Relaxed structures from a DFT study of interstitial O near the interface of HfO2 on Si(001)

They can include metastable forms and reference structures, such as a clean host or a free molecule. Learned potentials proposed many of the starting structures, and made any amorphous part.

A periodic cell (H4Hf39O91Si104, charge -2), relaxed in r2SCAN:
238
Lattice="10.8885 0 0 0 10.8885 0 -0.3885 -0.5417 31.6355" pbc="T T T"
O 1.336 9.345 0.152
O 1.191 4.147 0.277
Si 7.645 8.387 0.383
Si 0.164 10.474 0.39
Si 5.379 10.727 0.436
Si 2.404 3.071 0.541
Si 10.867 5.19 0.648
Si 7.45 3.178 0.737
Si 5.833 4.972 0.719
Si 2.401 8.22 0.683
Si 1.235 1.31 1.672
Si 9.334 9.476 1.694
Si 6.547 1.341 1.858
Si 9.306 4.027 1.926
Si 3.978 4.103 1.923
Si 6.699 6.795 1.89
Si 3.936 9.506 1.871
Si 1.145 6.748 1.963
Si 8.023 -0.021 3.116
Si 10.727 2.599 3.142
Si 2.553 0.014 3.172
Si 5.285 8.125 3.224
Si 10.634 8.151 3.202
Si 5.22 2.661 3.288
Si 2.589 5.441 3.268
Si 8.052 5.472 3.295
Si 9.361 1.302 4.546
Si 1.191 4.013 4.525
Si 1.161 9.523 4.521
Si 6.668 9.513 4.527
Si 3.874 1.315 4.628
Si 6.63 4.067 4.578
Si 3.915 6.805 4.621
Si 9.384 6.804 4.655
Si 5.291 -0.045 5.919
Si 10.703 -0.038 5.929
Si 8.006 2.687 5.908
Si 10.758 5.394 5.926
Si 2.522 8.168 5.921
Si 7.986 8.167 5.949
Si 2.521 2.694 5.953
Si 5.27 5.418 5.957
Si 1.161 1.331 7.297
Si 6.64 1.328 7.289
Si 9.368 4.049 7.27
Si 3.896 4.054 7.311
Si 1.204 6.769 7.301
Si 6.631 6.798 7.298
Si 3.91 9.5 7.279
Si 9.351 9.504 7.319
Si 2.549 -0.024 8.626
Si 8.011 5.425 8.617
Si 7.988 -0.025 8.681
Si 5.266 2.681 8.653
Si 10.707 2.7 8.658
Si 2.557 5.422 8.688
Si 5.25 8.135 8.658
Si 10.71 8.12 8.655
Si 3.885 1.318 10.019
Si 9.354 1.353 10.028
Si 1.182 4.048 10.036
Si 6.64 4.081 9.967
Si 9.354 6.754 10.024
Si 1.21 9.488 9.982
Si 6.598 9.496 10.031
Si 3.928 6.774 10.054
Si -0.135 -0.03 11.331
Si 7.982 2.751 11.345
Si 5.222 -0.037 11.403
Si 2.547 2.684 11.401
Si 5.301 5.39 11.389
Si 10.727 5.415 11.408
Si 7.941 8.085 11.361
Si 2.555 8.154 11.382
Si 9.353 9.48 12.595
Si 6.549 1.449 12.661
Si 1.231 6.782 12.748
Si 1.208 1.291 12.766
Si 3.939 4.031 12.755
Si 9.325 4.082 12.764
Si 6.632 6.719 12.809
Si 3.87 9.487 12.816
Si 7.959 0.028 13.797
Si 10.642 8.115 13.998
Si 10.706 2.683 14.054
Si 2.626 5.405 14.113
Si 5.216 8.055 14.149
Si 2.588 0.025 14.23
Si 5.219 2.674 14.21
Si 8.052 5.434 14.233
Si 6.67 9.582 15.16
Si 9.23 1.307 15.269
Si 1.228 4.012 15.377
Si 1.125 9.442 15.377
Si 9.579 6.697 15.543
Si 6.635 4.044 15.58
Si 3.849 1.411 15.729
Si 3.935 6.694 15.678
Si 8.154 8.318 16.38
Si 10.346 -0.276 16.529
Si 2.019 7.698 16.64
Si 5.514 0.013 16.715
Si 7.684 2.289 16.756
Si 0.758 5.686 16.938
Si 2.743 3.495 17.154
Si 5.243 5.179 17.156
O 9.19 9.512 17.184
O 6.644 1.103 17.305
O 7.003 7.697 17.327
O 2.202 5.023 17.626
O 4.332 3.87 17.718
O 10.613 0.455 17.998
H 8.398 2.808 17.951
H 2.28 8.244 17.995
O 5.024 9.904 17.976
O -0.223 5.434 18.213
O 2.385 2.505 18.45
O 5.84 5.796 18.57
Hf 6.001 8.029 19.014
Hf 9.24 10.243 19.269
Hf 1.004 1.424 19.44
O 7.733 9 19.425
O 1.68 10.326 19.537
O 3.924 7.893 19.59
Hf 3.681 9.997 19.671
O 10.572 2.848 19.811
O 8.083 0.895 19.884
O 8.555 6.182 19.906
O 4.301 1.073 19.958
Hf 10.091 4.874 19.975
O 5.971 3.013 20.072
Hf 3.927 3.178 20.099
O 10.128 8.763 20.281
Hf 6.82 4.992 20.436
O 2.486 4.56 20.532
O 8.479 3.778 20.631
O 5.482 9.759 20.624
O 10.485 0.388 20.776
Hf 6.238 0.94 20.759
O 6.51 7.198 20.79
O 4.814 5.091 21.033
O 2.053 1.953 21.099
Hf 3.327 6.616 21.109
Hf 8.397 7.871 21.175
Hf 9.215 2.021 21.359
Hf 0.857 9.597 21.456
O 0.351 5.283 21.553
O 1.508 7.658 21.575
O 2.942 10.082 21.628
O 7.614 9.901 21.908
O 7.322 1.957 22.181
O 4.029 2.902 22.217
Hf 1.677 3.803 22.28
O 4.389 7.675 22.33
O 9.137 6.347 22.439
O 6.89 4.959 22.495
O 5.257 0.498 22.646
O -0.23 2.828 22.572
Hf 3.217 0.9 22.695
Hf 5.697 9.096 22.708
O 10.153 8.73 22.828
O 3.042 5.447 22.941
Hf 0.16 6.769 22.99
Hf 5.006 4.522 23.19
O 1.039 -0.278 23.285
O 7.41 7.967 23.276
O 9.211 0.774 23.416
O 2.047 2.243 23.695
Hf 8.612 9.76 23.714
Hf 7.822 6.016 24.011
Hf 0.21 1.478 24.079
Hf 6.785 1.495 24.072
O 0.867 5.048 24.068
O 1.634 7.733 24.349
O 5.992 3.255 24.392
O 3.304 -0.249 24.471
O 5.708 5.989 24.517
O 6.657 10.367 24.452
O 4.965 8.584 24.745
O 9.938 6.664 24.849
Hf 2.621 5.996 24.937
O 3.652 4.234 25.091
O 8.545 4.424 25.213
Hf 1.664 9.595 25.229
O 0.24 2.862 25.539
O 5.12 1.35 25.582
O 8.853 9.616 25.712
O 0.734 0.408 25.805
O 7.986 1.517 25.771
Hf 10.515 4.809 25.76
O 7.645 7.03 25.861
Hf 4.8 10.28 25.854
Hf 5.666 7.256 26.086
Hf 4.37 2.994 26.4
O 1.41 5.651 26.546
O 3.656 6.829 26.498
Hf 9.406 7.774 26.564
O 0.344 8.718 26.729
Hf 7.79 3.292 26.832
O 3.065 9.487 26.766
O 5.928 4.186 26.897
O 6.23 9.205 27.051
Hf 8.002 -0.127 27.301
O 2.499 2.695 27.346
Hf 0.472 1.829 27.352
O 9.764 3.38 27.359
O 9.897 5.995 27.516
O 4.498 0.337 27.927
O 9.818 0.494 27.863
O 7.101 1.714 28.025
Hf 2.314 6.657 28.107
O 6.1 6.738 28.118
O 8.894 8.895 28.22
O 1.435 0.221 28.552
O 7.821 4.337 28.739
O 3.664 5.292 28.69
Hf -0.07 9.719 28.673
O 4.724 2.958 28.775
Hf 3.124 9.927 28.759
Hf 5.849 4.892 28.875
Hf 10.077 4.624 29.016
O 1.648 8.456 28.986
O 0.522 2.973 29.095
O 6.943 -0.434 29.187
Hf 2.497 3.619 29.157
O 1.19 5.363 29.189
Hf 6.38 8.489 29.168
Hf 5.631 1.171 29.272
O 4.404 8.488 29.276
O 7.496 7.366 30.493
O 10.212 10.231 30.51
O 4.464 0.012 30.673
O 2.771 2.429 30.741
O 5.369 4.866 30.799
H 7.274 2.293 30.895
O 9.766 5.115 30.916
H 2.663 6.996 31.165
O 6.108 9.035 31.596

A periodic cell (H4Hf39O91Si104), relaxed in r2SCAN:
238
Lattice="10.8885 0 0 0 10.8885 0 -0.3885 -0.5417 31.6355" pbc="T T T"
O 1.338 9.324 0.155
O 1.214 4.129 0.26
Si 7.649 8.358 0.362
Si 0.173 10.457 0.402
Si 5.373 10.697 0.422
Si 2.424 3.047 0.519
Si 0 5.164 0.65
Si 7.464 3.154 0.717
Si 5.841 4.946 0.719
Si 2.407 8.194 0.667
Si 1.26 1.287 1.664
Si 9.341 9.442 1.679
Si 6.563 1.309 1.828
Si 9.326 3.989 1.909
Si 3.993 4.067 1.915
Si 6.719 6.766 1.879
Si 3.948 9.469 1.861
Si 1.167 6.717 1.957
Si 10.749 2.568 3.129
Si 8.034 10.833 3.094
Si 2.574 -0.017 3.157
Si 5.303 8.091 3.209
Si 10.648 8.117 3.183
Si 5.241 2.621 3.265
Si 2.609 5.407 3.256
Si 8.077 5.437 3.273
Si 9.382 1.262 4.52
Si 1.215 3.978 4.512
Si 6.657 4.025 4.546
Si 1.181 9.486 4.496
Si 6.689 9.478 4.509
Si 3.902 1.276 4.609
Si 3.939 6.766 4.603
Si 9.409 6.764 4.635
Si 5.315 -0.083 5.9
Si 10.726 -0.079 5.901
Si 8.031 2.646 5.879
Si 2.552 2.655 5.931
Si 5.301 5.373 5.922
Si 10.783 5.359 5.909
Si 2.542 8.13 5.895
Si 8.012 8.126 5.923
Si 9.394 4.004 7.24
Si 1.192 1.286 7.263
Si 6.672 1.286 7.263
Si 3.939 4.011 7.282
Si 1.232 6.732 7.282
Si 6.659 6.747 7.263
Si 3.934 9.457 7.251
Si 9.382 9.457 7.289
Si 2.574 -0.069 8.598
Si 8.02 -0.075 8.645
Si 5.306 2.638 8.631
Si 10.741 2.655 8.617
Si 2.6 5.38 8.648
Si 8.039 5.376 8.584
Si 5.277 8.085 8.613
Si 10.74 8.085 8.638
Si 3.92 1.271 9.98
Si 9.397 1.297 9.981
Si 1.232 3.996 9.981
Si 6.684 4.033 9.95
Si 3.957 6.738 10.019
Si 9.382 6.702 9.987
Si 6.63 9.432 9.98
Si 1.239 9.456 9.971
Si -0.104 -0.056 11.322
Si 5.253 -0.108 11.34
Si 8.051 2.691 11.305
Si -0.1 5.367 11.338
Si 5.327 5.352 11.348
Si 7.968 8.03 11.322
Si 2.577 2.63 11.359
Si 2.586 8.112 11.359
Si 6.618 1.344 12.57
Si 9.375 9.428 12.552
Si 3.954 3.995 12.696
Si 9.459 3.994 12.695
Si 1.257 6.729 12.711
Si 1.244 1.272 12.766
Si 6.65 6.673 12.775
Si 3.917 9.436 12.788
Si 7.997 -0.046 13.778
Si 5.298 2.615 14.047
Si 10.698 8.106 13.955
Si -0.081 2.671 14.127
Si 8.112 5.31 14.068
Si 2.652 5.366 14.079
Si 5.244 8.017 14.143
Si 2.584 -0.061 14.199
Si 9.325 1.196 15.225
Si 6.683 9.539 15.16
Si 6.839 3.81 15.365
Si 9.448 6.729 15.4
Si 1.136 9.389 15.422
Si 1.304 4.066 15.501
Si 3.999 1.315 15.564
Si 3.867 6.715 15.631
O 6.206 4.779 16.517
Si 8.091 8.296 16.478
Si 10.35 10.533 16.568
Si 5.569 -0.029 16.742
Si 7.806 2.157 16.693
Si 0.314 5.839 16.707
Si 1.953 7.596 16.653
Si 2.898 2.97 16.891
O 9.187 9.437 17.214
O 6.713 1.045 17.294
Si 4.933 5.362 17.298
O 6.961 7.658 17.416
O 3.933 4.061 17.663
H 8.457 2.8 17.862
O 10.566 0.423 18.009
O 4.989 9.924 17.978
H 2.183 8.009 18.055
O 2.28 2.263 18.221
O -0.062 5.413 18.219
O 5.462 5.949 18.712
Hf 5.924 8.08 19.1
Hf 9.2 10.275 19.31
O 7.691 9.042 19.442
Hf 0.95 1.441 19.467
O 3.837 8.002 19.635
O 1.633 10.338 19.554
Hf 3.635 10.083 19.713
O 10.53 2.886 19.791
O 8.056 0.949 19.897
O 4.327 1.138 19.94
O 8.523 6.206 19.865
O 5.958 3.11 20.047
Hf 10.063 4.909 19.977
Hf 3.937 3.235 20.249
O 10.095 8.793 20.305
O 2.471 4.621 20.496
Hf 6.797 5.027 20.518
O 5.456 9.791 20.639
O 8.471 3.833 20.687
O 10.45 0.424 20.793
Hf 6.226 0.935 20.797
O 6.488 7.22 20.827
O 2.065 2.034 21.06
O 4.792 5.115 21.149
Hf 3.309 6.678 21.16
Hf 8.369 7.92 21.203
Hf 9.176 2.059 21.396
O 0.316 5.327 21.542
Hf 0.829 9.629 21.487
O 1.49 7.696 21.602
O 2.916 10.141 21.642
O 7.594 9.954 21.91
O 7.275 1.994 22.203
O 4.032 2.919 22.272
Hf 1.628 3.863 22.288
O 9.109 6.394 22.429
O 4.37 7.733 22.369
O 6.886 4.972 22.546
O -0.252 2.875 22.567
O 5.219 0.511 22.669
Hf 3.176 0.918 22.767
O 10.143 8.782 22.847
Hf 5.681 9.152 22.772
O 2.992 5.486 22.956
Hf 0.13 6.813 23.011
O 1.039 -0.202 23.28
Hf 4.981 4.579 23.268
O 7.407 8.023 23.288
O 9.194 0.828 23.411
O 2.008 2.313 23.685
Hf 8.598 9.813 23.743
Hf 7.821 6.064 24.046
Hf 0.182 1.53 24.1
Hf 6.76 1.537 24.116
O 0.828 5.091 24.071
O 5.953 3.292 24.45
O 1.603 7.783 24.361
O 3.278 -0.198 24.512
O 5.71 6.051 24.533
O 6.657 10.408 24.457
O 4.951 8.643 24.773
O 9.909 6.708 24.854
Hf 2.585 6.049 24.966
O 3.643 4.301 25.109
O 8.529 4.466 25.233
Hf 1.637 9.628 25.283
O 5.11 1.377 25.616
O 0.234 2.909 25.554
O 8.85 9.663 25.727
O 0.701 0.448 25.808
O 7.981 1.56 25.781
Hf 10.497 4.85 25.784
O 7.632 7.087 25.875
Hf 4.765 10.32 25.916
Hf 5.654 7.307 26.119
Hf 4.381 3.049 26.416
O 3.639 6.881 26.503
O 1.39 5.707 26.565
Hf 9.39 7.814 26.593
O 0.331 8.755 26.749
O 3.036 9.534 26.802
Hf 7.788 3.331 26.865
O 5.935 4.242 26.911
O 6.214 9.244 27.07
Hf 7.996 -0.09 27.331
O 2.499 2.74 27.348
Hf 0.469 1.87 27.373
O 9.765 3.424 27.374
O 9.878 6.036 27.529
O 9.806 0.543 27.885
O 4.483 0.359 27.962
O 7.081 1.742 28.035
Hf 2.327 6.71 28.141
O 6.1 6.774 28.126
O 8.879 8.943 28.234
O 1.425 0.262 28.561
O 3.67 5.327 28.693
Hf -0.078 9.763 28.694
O 4.725 2.991 28.76
O 7.819 4.363 28.76
Hf 3.113 9.968 28.827
Hf 5.853 4.932 28.893
Hf 10.085 4.665 29.034
O 1.631 8.502 29.014
O 0.527 3.014 29.105
O 6.924 -0.402 29.209
Hf 2.504 3.654 29.162
O 1.193 5.406 29.198
O 4.367 8.472 29.249
Hf 6.355 8.517 29.192
Hf 5.622 1.207 29.296
O 7.488 7.345 30.467
O 10.214 10.245 30.532
O 4.428 -0.023 30.662
O 2.793 2.419 30.718
O 5.348 4.858 30.807
H 7.282 2.279 30.871
O 9.774 5.122 30.936
H 2.666 6.98 31.14
O 6.099 9.005 31.562

A periodic cell (H4Hf39O91Si104, charge +1, net moment 1 μB), relaxed in r2SCAN:
238
Lattice="10.8885 0 0 0 10.8885 0 -0.3885 -0.5417 31.6355" pbc="T T T"
O 1.334 9.324 0.158
O 1.21 4.129 0.267
Si 7.651 8.363 0.361
Si 0.171 10.459 0.399
Si 5.376 10.703 0.42
Si 2.423 3.05 0.514
Si -0.003 5.167 0.647
Si 7.467 3.157 0.712
Si 5.841 4.947 0.715
Si 2.408 8.196 0.659
Si 1.259 1.289 1.657
Si 9.34 9.445 1.678
Si 6.564 1.314 1.825
Si 9.323 3.993 1.907
Si 3.993 4.068 1.911
Si 6.718 6.769 1.876
Si 3.948 9.472 1.852
Si 1.167 6.72 1.95
Si 8.033 -0.051 3.091
Si 2.573 -0.015 3.15
Si 10.748 2.57 3.123
Si 5.301 8.095 3.202
Si 10.648 8.121 3.178
Si 5.241 2.626 3.262
Si 2.607 5.409 3.251
Si 8.074 5.441 3.27
Si 9.383 1.264 4.513
Si 1.214 3.979 4.503
Si 6.657 4.027 4.541
Si 1.181 9.488 4.487
Si 6.687 9.48 4.501
Si 3.901 1.277 4.599
Si 3.938 6.768 4.593
Si 9.409 6.767 4.627
Si 5.313 -0.081 5.896
Si 10.725 -0.077 5.898
Si 8.03 2.648 5.876
Si 2.551 2.657 5.924
Si 5.298 5.376 5.918
Si 10.782 5.36 5.904
Si 2.541 8.132 5.89
Si 8.01 8.128 5.918
Si 9.396 4.004 7.232
Si 3.934 9.457 7.241
Si 1.194 1.287 7.253
Si 6.672 1.286 7.254
Si 3.938 4.011 7.271
Si 1.232 6.732 7.27
Si 6.66 6.747 7.254
Si 9.381 9.458 7.279
Si 2.574 -0.068 8.596
Si 8.018 -0.074 8.643
Si 5.304 2.64 8.627
Si 10.742 2.656 8.614
Si 2.598 5.379 8.645
Si 8.037 5.376 8.583
Si 5.276 8.085 8.609
Si 10.739 8.085 8.635
Si 6.682 4.031 9.942
Si 3.92 1.272 9.971
Si 9.398 1.297 9.971
Si 1.233 3.995 9.973
Si 3.957 6.736 10.008
Si 9.383 6.7 9.979
Si 6.63 9.431 9.971
Si 1.238 9.455 9.962
Si -0.105 -0.057 11.32
Si 5.252 -0.11 11.341
Si 8.05 2.689 11.303
Si -0.102 5.366 11.34
Si 5.325 5.351 11.346
Si 7.966 8.03 11.324
Si 2.577 2.629 11.363
Si 2.584 8.11 11.355
Si 9.379 9.424 12.545
Si 6.617 1.342 12.563
Si 3.955 3.995 12.69
Si 9.457 3.993 12.689
Si 1.261 6.725 12.704
Si 1.242 1.268 12.76
Si 6.648 6.671 12.769
Si 3.913 9.434 12.78
Si 8.001 -0.05 13.787
Si 5.302 2.614 14.048
Si 10.7 8.106 13.959
Si -0.086 2.667 14.125
Si 8.107 5.307 14.069
Si 2.652 5.367 14.084
Si 5.235 8.013 14.146
Si 2.58 -0.066 14.2
Si 6.671 9.539 15.149
Si 9.323 1.199 15.229
Si 6.836 3.813 15.371
Si 9.442 6.729 15.389
Si 1.132 9.389 15.427
Si 3.996 1.315 15.543
Si 1.293 4.066 15.485
Si 3.862 6.715 15.637
O 6.201 4.785 16.515
Si 8.083 8.3 16.495
Si 10.345 10.535 16.577
Si 7.807 2.162 16.7
Si 0.31 5.842 16.715
Si 1.951 7.601 16.66
Si 5.567 -0.029 16.752
Si 2.889 2.967 16.89
O 9.178 9.436 17.205
O 6.71 1.047 17.284
Si 4.926 5.359 17.303
O 6.944 7.658 17.408
O 3.923 4.056 17.642
H 8.456 2.8 17.87
O 10.558 0.416 18.014
O 4.979 9.926 17.969
H 2.183 8.008 18.063
O 2.255 2.238 18.186
O -0.063 5.405 18.217
O 5.448 5.948 18.714
Hf 5.919 8.073 19.12
Hf 9.199 10.275 19.325
O 7.693 9.034 19.435
Hf 0.953 1.442 19.481
O 3.834 8.002 19.636
O 1.631 10.336 19.556
Hf 3.631 10.085 19.724
O 10.529 2.884 19.79
O 8.057 0.951 19.898
O 4.338 1.136 19.939
O 8.523 6.199 19.86
O 5.969 3.114 20.046
Hf 10.063 4.905 19.989
Hf 3.956 3.233 20.289
O 10.097 8.788 20.308
O 2.482 4.615 20.503
Hf 6.805 5.018 20.536
O 5.46 9.778 20.633
O 8.48 3.832 20.71
O 10.451 0.422 20.798
Hf 6.232 0.916 20.807
O 6.491 7.21 20.832
O 2.076 2.035 21.06
O 4.8 5.109 21.164
Hf 3.309 6.673 21.169
Hf 8.374 7.917 21.208
Hf 9.176 2.053 21.411
O 0.322 5.328 21.544
Hf 0.83 9.625 21.494
O 1.494 7.694 21.605
O 2.917 10.138 21.645
O 7.597 9.955 21.904
O 7.271 1.988 22.209
O 4.05 2.906 22.294
Hf 1.627 3.864 22.298
O 9.112 6.392 22.426
O 4.372 7.731 22.37
O -0.248 2.874 22.57
O 6.893 4.963 22.559
O 5.218 0.492 22.672
Hf 3.175 0.907 22.784
O 10.145 8.781 22.848
Hf 5.683 9.147 22.782
O 2.995 5.483 22.961
Hf 0.132 6.813 23.016
O 1.045 -0.2 23.281
Hf 4.987 4.579 23.287
O 7.414 8.025 23.286
O 9.2 0.828 23.407
O 2.009 2.313 23.688
Hf 8.601 9.814 23.747
Hf 0.184 1.529 24.107
Hf 6.758 1.537 24.125
O 0.829 5.089 24.072
Hf 7.826 6.065 24.051
O 1.602 7.782 24.364
O 3.275 -0.206 24.519
O 5.964 3.296 24.472
O 5.714 6.056 24.536
O 6.666 10.406 24.46
O 4.954 8.644 24.774
O 9.909 6.709 24.854
Hf 2.586 6.049 24.971
O 3.647 4.301 25.113
O 8.532 4.468 25.233
Hf 1.635 9.623 25.293
O 5.104 1.374 25.609
O 0.237 2.909 25.558
O 8.861 9.665 25.727
O 0.7 0.445 25.811
O 7.986 1.561 25.779
Hf 10.499 4.848 25.786
O 7.633 7.09 25.877
Hf 4.765 10.319 25.922
Hf 5.655 7.307 26.124
Hf 4.383 3.048 26.42
O 3.639 6.884 26.505
O 1.39 5.706 26.567
Hf 9.391 7.813 26.597
O 0.335 8.749 26.759
O 3.037 9.53 26.808
Hf 7.786 3.336 26.863
O 5.934 4.25 26.914
O 6.217 9.245 27.071
Hf 7.999 -0.086 27.329
O 2.5 2.742 27.348
Hf 0.47 1.871 27.377
O 9.763 3.424 27.374
O 9.878 6.035 27.529
O 9.807 0.543 27.888
O 4.481 0.363 27.96
O 7.076 1.745 28.027
Hf 2.321 6.712 28.141
O 6.102 6.779 28.128
O 8.877 8.944 28.235
O 1.425 0.263 28.565
O 3.667 5.334 28.695
Hf -0.077 9.763 28.694
O 4.724 2.996 28.76
O 7.818 4.364 28.761
Hf 3.114 9.97 28.83
Hf 5.853 4.936 28.892
Hf 10.082 4.664 29.033
O 1.635 8.504 29.023
O 0.527 3.017 29.106
O 6.927 -0.394 29.21
Hf 2.505 3.659 29.159
O 1.19 5.408 29.201
Hf 6.364 8.523 29.189
Hf 5.622 1.211 29.292
O 4.379 8.486 29.261
O 7.492 7.349 30.469
O 10.207 10.248 30.532
O 4.431 -0.012 30.667
O 2.794 2.424 30.718
O 5.343 4.861 30.808
H 7.296 2.28 30.871
O 9.768 5.123 30.937
H 2.666 6.981 31.134
O 6.106 9.013 31.57

A periodic cell (H4Hf39O91Si104, charge -1, net moment 1 μB), relaxed in r2SCAN:
238
Lattice="10.8885 0 0 0 10.8885 0 -0.3885 -0.5417 31.6355" pbc="T T T"
O 1.332 9.339 0.152
O 1.195 4.141 0.271
Si 7.646 8.376 0.377
Si 0.164 10.47 0.394
Si 5.372 10.711 0.425
Si 2.408 3.063 0.535
Si 10.871 5.181 0.647
Si 7.452 3.171 0.727
Si 5.833 4.964 0.718
Si 2.399 8.211 0.675
Si 1.239 1.303 1.668
Si 9.332 9.468 1.688
Si 6.546 1.331 1.84
Si 9.308 4.015 1.918
Si 3.979 4.094 1.919
Si 6.702 6.786 1.886
Si 3.936 9.492 1.864
Si 1.148 6.739 1.959
Si 8.021 -0.029 3.104
Si 10.731 2.591 3.135
Si 2.557 0.004 3.162
Si 5.287 8.116 3.216
Si 10.635 8.142 3.192
Si 5.224 2.65 3.276
Si 2.592 5.433 3.263
Si 8.056 5.462 3.285
Si 9.362 1.293 4.534
Si 1.196 4.004 4.517
Si 1.163 9.514 4.509
Si 6.67 9.505 4.516
Si 3.879 1.303 4.614
Si 6.634 4.056 4.565
Si 3.918 6.796 4.613
Si 9.389 6.794 4.643
Si 5.295 -0.053 5.908
Si 10.706 -0.048 5.915
Si 2.529 2.681 5.937
Si 8.01 2.679 5.896
Si 5.275 5.407 5.943
Si 10.762 5.386 5.915
Si 2.524 8.161 5.909
Si 7.992 8.158 5.933
Si 1.168 1.322 7.28
Si 6.644 1.32 7.275
Si 3.905 4.039 7.294
Si 9.372 4.043 7.258
Si 1.208 6.761 7.288
Si 6.639 6.787 7.282
Si 3.914 9.492 7.265
Si 9.356 9.492 7.303
Si 2.555 -0.031 8.612
Si 5.278 2.675 8.644
Si 10.716 2.693 8.637
Si 8.018 5.418 8.606
Si 5.258 8.126 8.636
Si 10.714 8.112 8.643
Si 7.994 -0.035 8.66
Si 2.563 5.405 8.663
Si 3.89 1.316 10.001
Si 9.363 1.343 9.999
Si 1.185 4.042 10.019
Si 6.657 4.072 9.962
Si 9.359 6.748 10.015
Si 3.939 6.752 10.018
Si 1.216 9.48 9.966
Si 6.604 9.487 10.009
Si -0.134 -0.032 11.308
Si 8.01 2.74 11.332
Si 2.565 8.123 11.339
Si 7.944 8.083 11.349
Si 5.231 -0.042 11.376
Si 2.55 2.683 11.383
Si 5.309 5.385 11.373
Si 10.732 5.404 11.397
Si 6.568 1.436 12.633
Si 9.354 9.484 12.576
Si 1.205 1.292 12.741
Si 3.944 4.03 12.736
Si 1.243 6.771 12.727
Si 9.356 4.06 12.77
Si 6.638 6.713 12.797
Si 3.89 9.447 12.755
Si 7.973 0.032 13.798
Si 10.664 8.127 13.961
Si 2.57 -0.044 14.135
Si -0.15 2.67 14.096
Si 2.649 5.418 14.109
Si 5.224 8.059 14.136
Si 5.245 2.684 14.173
Si 8.043 5.402 14.212
Si 6.681 9.578 15.15
Si 9.221 1.314 15.287
Si 1.265 4.034 15.405
Si 1.113 9.457 15.363
Si 3.912 1.272 15.547
Si 9.565 6.711 15.469
Si 6.621 4.048 15.588
Si 3.925 6.735 15.67
Si 8.164 8.317 16.412
Si 10.343 -0.266 16.538
Si 2 7.734 16.639
Si 5.53 -0.01 16.736
Si 7.669 2.299 16.771
Si 0.654 5.762 16.953
Si 5.23 5.227 17.139
O 9.204 9.5 17.191
O 6.618 1.113 17.304
Si 2.62 3.736 17.337
O 7.017 7.681 17.338
O 4.25 3.955 17.657
O 2.067 5.202 17.808
O 10.617 0.454 18.004
H 8.377 2.81 17.969
H 2.273 8.271 17.994
O 5.02 9.892 17.971
O 10.485 5.427 18.14
O 2.367 2.556 18.452
O 5.82 5.802 18.568
Hf 5.999 8.02 19.037
Hf 9.247 10.24 19.285
O 7.734 8.999 19.427
Hf 1.009 1.426 19.461
O 1.678 10.33 19.542
O 3.921 7.887 19.591
Hf 3.676 9.989 19.69
O 10.575 2.851 19.809
O 8.086 0.892 19.886
O 4.315 1.06 19.944
O 8.54 6.18 19.93
Hf 10.071 4.87 19.97
O 5.975 3.01 20.07
Hf 3.942 3.156 20.196
O 10.125 8.761 20.299
Hf 6.814 4.983 20.458
O 8.481 3.776 20.643
O 2.491 4.549 20.555
O 5.484 9.741 20.622
O 10.491 0.394 20.778
Hf 6.245 0.904 20.775
O 6.5 7.191 20.799
O 2.071 1.952 21.108
O 4.813 5.076 21.059
Hf 3.325 6.614 21.126
Hf 8.387 7.873 21.193
Hf 9.209 2.015 21.376
O 0.34 5.294 21.539
Hf 0.858 9.596 21.474
O 1.512 7.659 21.581
O 2.947 10.074 21.634
O 7.605 9.913 21.91
O 7.313 1.946 22.188
O 4.059 2.875 22.256
Hf 1.654 3.817 22.298
O 4.386 7.674 22.34
O 9.136 6.359 22.45
O 6.895 4.956 22.509
O -0.237 2.836 22.575
O 5.247 0.471 22.653
Hf 3.202 0.88 22.735
Hf 5.691 9.098 22.734
O 10.164 8.744 22.843
O 3.04 5.443 22.951
Hf 0.158 6.776 22.998
Hf 5.011 4.528 23.224
O 1.061 -0.253 23.277
O 7.413 7.976 23.277
O 9.221 0.775 23.405
O 2.04 2.258 23.699
Hf 8.61 9.768 23.727
Hf 7.83 6.02 24.027
Hf 0.208 1.484 24.091
Hf 6.776 1.498 24.088
O 0.861 5.053 24.066
O 6.006 3.265 24.419
O 1.634 7.739 24.354
O 3.299 -0.25 24.492
O 5.716 6.001 24.524
O 6.664 10.37 24.463
O 4.965 8.593 24.755
Hf 2.621 6.004 24.95
O 9.941 6.669 24.856
O 3.661 4.244 25.102
O 8.549 4.431 25.219
Hf 1.66 9.59 25.259
O 0.246 2.868 25.547
O 5.111 1.352 25.582
O 8.864 9.622 25.717
O 0.725 0.408 25.806
O 7.993 1.522 25.767
Hf 10.517 4.814 25.771
O 7.648 7.042 25.864
Hf 4.795 10.284 25.879
Hf 5.669 7.264 26.1
Hf 4.375 3 26.415
O 3.658 6.838 26.501
O 1.412 5.661 26.552
Hf 9.409 7.777 26.577
O 0.349 8.717 26.742
Hf 7.791 3.296 26.837
O 3.062 9.491 26.784
O 5.933 4.196 26.904
O 6.231 9.207 27.058
Hf 8.007 -0.126 27.31
Hf 0.474 1.834 27.363
O 2.502 2.701 27.351
O 9.766 3.384 27.362
O 9.896 5.998 27.521
O 4.498 0.338 27.935
O 9.818 0.502 27.871
O 7.093 1.712 28.017
Hf 2.324 6.669 28.12
O 6.109 6.741 28.121
O 8.895 8.903 28.225
O 1.436 0.227 28.555
O 7.824 4.334 28.745
O 3.669 5.296 28.691
Hf -0.068 9.726 28.686
O 4.729 2.96 28.773
Hf 3.127 9.935 28.79
Hf 5.856 4.897 28.882
Hf 10.08 4.627 29.022
O 1.648 8.467 29.002
O 0.525 2.98 29.099
O 6.941 -0.431 29.195
Hf 2.501 3.626 29.161
O 1.194 5.371 29.191
Hf 6.375 8.49 29.177
Hf 5.634 1.175 29.277
O 4.395 8.469 29.262
O 7.497 7.355 30.487
O 10.21 10.238 30.517
O 4.444 -0.013 30.657
O 2.778 2.423 30.737
O 5.362 4.864 30.801
H 7.273 2.292 30.883
O 9.767 5.116 30.92
H 2.659 6.988 31.155
O 6.102 9.021 31.58
